DFT results

AlInO3 (R32) by PBEsol -> conduction-band effective mass 0.25 m0
AlGa2In2P5 (Cm) by PBEsol+D3(BJ) (remark: doubtful) -> conduction-band effective mass 0.11 m0
TiO2 (P6_222) by r2SCAN -> conduction-band effective mass 1.21 m0 [observed: TiO2 (anatase, I41/amd): electron mass = 1 m_e (approximate)]
MgGeAsP (I212121) by PBE -> conduction-band effective mass 0.11 m0
AlGaAg2O4 (P-3m1) by PBE -> conduction-band effective mass 0.36 m0
Cd3ZnMg4Te8 (R3m) by PBE+D4 -> conduction-band effective mass 0.09 m0
Ag3CuLi4S4 (I-42m) by r2SCAN -> conduction-band effective mass 0.11 m0
Bi2Te3 (R-3m), sheet, 3 layers by r2SCAN+D3(BJ) -> conduction-band effective mass 0.10 m0